Calculated properties

Calculations on the F-vacancy pair (F_{O}–v_{O}) in o-hafnium oxide [#29] (charge 0, spin 1/2, on the O site with 3 Hf at a mean 2.10 Å and the O site with 4 Hf at a mean 2.18 Å, about C1 symmetry, nucleus: Hf with 6 O at 2.03 to 2.23 Å, 3.35 Å from the atom with the most spin) with DD-PBE0 on HSE06 geometries (remark: the electron may be partly the host's own) yield an integrated spin magnetization in the atom's Voronoi volume of 0.129 electrons.
With r2SCAN+rVV10, we obtain for N2 on Si(111) terminated by one CH3 group per surface Si atom (0.87 intact molecules per nm²) a shortest non-bonded adsorbate N to surface H distance of 2.89 Å and a largest N-N bond length change, adsorbed minus free molecule of 0.001 Å.
Calculations on the Ge-Zn pair (Ge_{Al}–Zn_{Al}) in corundum (alumina) (charge -1, spin 1/2, about C3 symmetry, nucleus: Al with 6 O at 1.83 to 1.99 Å, 2.82 Å from the atom with the most spin, mean of 3 alike) with HSE06 hybrid DFT (remark: this charge is never the stable one; the isotropic part lacks core polarization) yield an isotropic hyperfine parameter a for ²⁷Al of -4.18 MHz and a b(²⁷Al) = (A∥ − A_iso)/2 of 0.49 MHz.
Calculations on Br hopping between interstitial positions in cobalt [#225] (FM host, route where Br knocks an Co atom out of its site and takes its place) with r2SCAN + harmonic transition-state theory on rescaled RPBE geometries and vibrations (remark: not checked against measurements; the small cell strains the interstitial, raising its energy; the small cell strains the saddle, raising its energy; one saddle of the network is mostly a move of host atoms, with an assumed prefactor; this functional tends to overestimate metals' moments; most of the impurity would be trapped at vacancies, so a measured diffusivity would be lower) yield a log₁₀ D (D in m²/s) at 100 °C of -15.8, a log₁₀ D (D in m²/s) at 400 °C of -12.0, a log₁₀ D (D in m²/s) at 800 °C of -10.2, an Arrhenius activation energy Ea of diffusion at 400 °C of 0.63 eV and a base-10 logarithm of the Arrhenius prefactor for diffusion in m²/s at 400 °C of -7.3.
With HSE06 hybrid DFT, we obtain for Sc,P-codoped polar orthorhombic Hf0.5Zr0.5O2 (Pca2₁) with 6.25% Sc and 6.25% P on the cation sites (stress-free, Hf14Zr14Sc2P2O64 SQS supercell, one configuration) a one third of the trace of the static dielectric tensor at fixed strain of 29.9, a static dielectric constant along the long a axis at fixed strain of 32.4, an εb at fixed strain (static) of 29.8 and a static dielectric constant along the polar c axis at fixed strain of 27.6.
With optB88-vdW on rev-vdW-DF2 geometries, we obtain for an ordered monolayer of the thiol C11H24S (R-SH → RS* + H*, R = undecyl, H* on a surface anion) on clean rutile SnO2(110) (remark: not checked against measurements; sensitive to the slab's thickness; a small difference, which magnifies errors) an incremental reaction energy per added molecule (2.33 → 3.11 nm⁻², negative if exothermic) of -2.7 eV and an incremental reaction energy per added molecule (3.11 → 4.66 nm⁻², negative if exothermic) of -1.3 eV.
With LAK on r2SCAN geometries, we obtain for an In atom (bonded to 5 O and 1 H; to 6 O without the defect; 1.88 Å from the defect) at an O vacancy holding two H (charge 0; as two H on metals; the missing O was bonded to 2 In and 2 Zn; nearest metals Zn at 2.1 Å, In at 2.3 Å, In at 2.5 Å, In at 3.0 Å and Zn at 3.3 Å) in amorphous In-Zn-O with In:Zn = 2:1 (remark: such values missed their lab check, which had only other elements; a learned potential made the glass; includes a lasting rearrangement of the glass) a ¹¹⁵In quadrupolar coupling constant C_Q of -164 MHz.
With r2SCAN+rVV10 on rescaled rev-vdW-DF2 geometries, we obtain for nitrogen diffusion from below toward the W(110) surface (6 N* per cell, areal density 10.5 nm⁻², weakest-binding N emerging from its minimum-energy site ≤ 2.15 Å deep to its minimum-energy surface site, other N* staying adsorbed) (remark: not checked against measurements; the saddle leads to a state with another adatom moved) an overall energy barrier without zero-point correction of 1.29 eV.
With r2SCAN meta-GGA, we obtain for a Ga atom (bonded to 4 O; 3.62 Å from the defect) at an O vacancy holding one H (charge -1; as H on metal; the missing O was bonded to 1 In, 1 Ga and 1 Zn; nearest metals Ga at 1.8 Å, Zn at 1.9 Å, Zn at 2.5 Å, In at 2.7 Å and Ga at 3.6 Å) in amorphous 2:1:2 indium-gallium-zinc oxide (remark: such values missed their lab check; a learned potential made the glass; it may ionize in a larger cell; metals trap two of the electrons, and in HSE06 such forms are almost never as stable as charge +1) a ⁷¹Ga QCC (C_Q) of 17.2 MHz and an electric field gradient asymmetry parameter of 0.50.
Calculations on the reaction AsH3(g) → AsH2* + H* (dissociative adsorption; AsH2 goes to the Ga atom and H to the As atom) at two top atoms that face each other across a trough (bare Ga and bare As) on GaAs(110) surface without adsorbates (cell cross-section 1.35 nm² parallel to the surface) with transition-state theory on rev-vdW-DF2//r2SCAN+rVV10 (remark: r2SCAN+rVV10 missed its lab check on barriers) yield a log10 r (r in s⁻¹ per free site), from the gas phase at 1 Torr and 400 °C of 2.8, a log10 r (r in s⁻¹ per free site), from the gas phase at 1 Torr and 550 °C of 2.7, a log10 r (r in s⁻¹ per free site), from the gas phase at 1 Torr and 700 °C of 2.7, a log10(k/s⁻¹) from the adsorbed state at 400 °C of 9.7, a log10(k/s⁻¹) from the adsorbed state at 550 °C of 10.2 and a log10(k/s⁻¹) from the adsorbed state at 700 °C of 10.5.
With HSE06 on r2SCAN geometries, we obtain for a Ga atom (bonded to 5 O; 3.97 Å from the defect) at an O vacancy with one H 2.8 Å away (charge -1; as H on metal; the missing O was bonded to 3 Ga; the metals nearest to the vacant site are Ga at 1.5 Å, Ga at 1.7 Å, Ga at 2.2 Å, Ga at 3.2 Å and Ga at 3.3 Å) in amorphous In-Ga-O with In:Ga = 1:5 (remark: such values missed their lab check; a learned potential made the glass; metals trap two of the electrons, and in HSE06 such forms are almost never as stable as charge +1) a ⁷¹Ga QCC (C_Q) of 13.6 MHz.
Calculations on the aqueous species Zr(HPO4)2(OH)(H2O)2⁻ (pentagonal bipyramidal, singlet, ligand bound by 4 phosphoryl O, protonated at phosphoryl O ×2; ligand, in any protonation state: phosphate) with B3LYP-D4/C-PCM with no outer waters yield a highest harmonic vibrational frequency of 3840 cm^-1.
With PBEsol ΔSCF on r2SCAN+rVV10 geometries, we obtain for a C atom (in C5MoO5; bonded to O and Mo) of reacted Mo(CO)6 (split into C5MoO5 (on Pt) and CO (on Pt)) on bare (111)-oriented platinum surface (coverage 0.94 × 10¹⁴ cm⁻²) (remark: not checked against measurements; other products may be lower; a charge-transfer final state, so the main line may lie higher) a C 1s core-level shift (work function of the adsorbate-free surface added) with respect to C bound to O and Mo in gaseous molybdenum hexacarbonyl of -1.72 eV.
Calculations on wurtzite CdSe, space group P6₃mc (No. 186), doped with Al at 1.39% of the Cd sites (2.4×10^20 cm^-3) (regular array of uncharged dopant atoms, r2SCAN+rVV10-optimized cell of the undoped host, spin-orbit effects omitted) with TASK on r2SCAN geometries (remark: the same calculation in HSE06 missed its lab check) yield a theoretical bandgap shift upon doping, measured between the host-like band edges of -0.016 eV.
With HSE06 hybrid DFT, we obtain for a Si vacancy near the interface of SiO2 on Si0.75Ge0.25(001) strained to Si (2.2 Å into the Si0.75Ge0.25 from interface 1, at a site bonded to 1 Ge + 3 Si) (remark: one site in one model; includes a wider rearrangement of the stack; the carrier is trapped on other atoms nearby; its rebonding leaves an atom further out short of a bond; not converged with the cell's size; this method missed its lab check) an effective correlation energy U for defect charge q = -1 of 0.23 eV.
With PBEsol ΔSCF on r2SCAN geometries, we obtain for an O atom (bonded to 3 Al at 1.75 to 1.80 Å; 2.6 Å from the defect's centre; 4.3 Å into the amorphous Al2O3 from the electrode's outer plane) at interstitial F (2.0 Å into the amorphous Al2O3 from the electrode's outer plane) in a stack of TaN(001)/a-Al2O3/TaN(001) stack with 4.8 extra O atoms per nm² (remark: atoms' shifts narrowly missed their lab check; one small model of the interface; the stack has a lower, rebuilt form) an O 1s core-level shift (CLS) referenced to the same atom in the defect-free cell of 0.31 eV, an initial-state component of the O 1s CLS vs. the same atom in the defect-free cell of 0.22 eV and an O 1s chemical shift due to final-state effects, relative to the same atom in the defect-free system of 0.09 eV.
With harmonic transition-state theory on optB88-vdW//rev-vdW-DF2, we obtain for the surface reaction Mo(OH)Cl4* → MoCl4* + OH* on tetragonal MoSi2(110) (Mo/Si termination) (remark: the same calculation in rev-vdW-DF2 missed its lab check on barriers) a log10(kf/s⁻¹) at 200 °C of 4.7, a log10(kf/s⁻¹) at 300 °C of 6.2, a log10(kf/s⁻¹) at 400 °C of 7.2 and a log10 of the backward rate constant in site⁻¹ s⁻¹ at 300 °C and unit coverages of 3.6.
With r2SCAN meta-GGA, we obtain for a Ga atom (bonded to 5 O; 3.42 Å from the defect) at interstitial H (charge -1; as a hydroxyl; nearest metals Ga at 2.3 Å, Zn at 2.4 Å, Ga at 2.6 Å, Ga at 3.1 Å and Zn at 3.2 Å) in amorphous Ga-Zn-O with Ga:Zn = 5:1 (remark: such values missed their lab check; a learned potential made the glass; metals trap two of the electrons) a ⁷¹Ga QCC (C_Q) of -26.4 MHz and an electric field gradient asymmetry parameter of 0.44.
With PBEsol ΔSCF on r2SCAN+rVV10 geometries, we obtain for an O atom (in C3H7O; bonded to C, and to 2 Zn of the surface) of the adsorbed product of the step Ti(OiPr)4 → Ti(OiPr)3* + OiPr* on bare wurtzite ZnO(10-10) (coverage 0.75 per nm²) (remark: its lab check passed, but had no case like this; the product may have lower forms) a binding energy Eb of the oxygen 1s level with respect to the vacuum level of the surface without adsorbates (calibrated to one measured line) of 535.86 eV and a ΔBE(O 1s) vs. the substrate peak of 0.24 eV.
Calculations on a bilayer of GaSe-type Ga2SeTe (Te-Ga-Ga-Se from the bottom) on GaSe-type Ga2SeTe (Se-Ga-Ga-Te from the bottom) midway between AbbA BccB and AbbA CaaC stacking (atomic planes listed from the bottom, A/B/C for anions and a/b/c for cations) with DFT-LDA (remark: not checked against measurements) yield a total energy minus that of the AbbA BccB stacking sequence of 19.19 meV per unit cell and a vertical distance between the nearest atomic planes of adjacent layers of 3.508 Å.
Calculations on Cl randomly substituted for Ni in nickel monoaluminide [#221] (concentration 6% on the nickel sublattice, 2.8 per 100 sites overall) with r2SCAN on PBEsol geometries yield a rough proportion of the projected density of states (PDOS) at the Fermi energy due to nickel of 89 %, a rough proportion of the projected density of states (PDOS) at the Fermi energy due to aluminum of 10 % and a rough proportion of the projected density of states (PDOS) at the Fermi energy due to chlorine of 1 %.
Calculations on the reaction O-SiH2(NHtBu)* + O3 → O-SiH(NHtBu)(OOOH)* (oxidant's insertion; following O-H* + SiH2(NHtBu)2 → O-SiH2(NHtBu)* + tBuNH2; the grafted Si is bonded to one O of the surface) on α-cristobalite SiO2(101) surface with a single-silanol density of 4.9 nm⁻² (cell cross-section 1.63 nm² parallel to the surface) with r2SCAN+rVV10 yield a q_Bader of the reacting Si atom at the TS of 2.98 e and a q_Bader of the reacting H atom at the TS of -0.42 e.
With rev-vdW-DF2, we obtain for the reaction CH3C(C)(O)O* → CH3C(O)O* + C* on Ir(100) a TS bond distance of the cleaving C–C bond of 2.00 Å, an imaginary frequency of the transition state (magnitude, rigid slab) of 494 cm^-1, a Bader charge on the adsorbate in the transition state (net) of -0.90 e and a ΔE_ZPE‡ for the forward reaction of -0.04 eV.
Calculations on the Si-Si pair (Si_{Al}–Si_{Al}) in 2H-aluminum nitride (charge 0, C1 but nearly Cs symmetry, local vibrational mode: the highest of 2, mainly a stretch of N-Si) with r2SCAN meta-GGA (remark: may lie within the host's longitudinal optical band) yield an ω_harm of 919 cm^-1 and a harmonic vibrational frequency ω after ²⁸Si-to-³⁰Si isotopic substitution of the defect's two Si atoms of 913 cm^-1.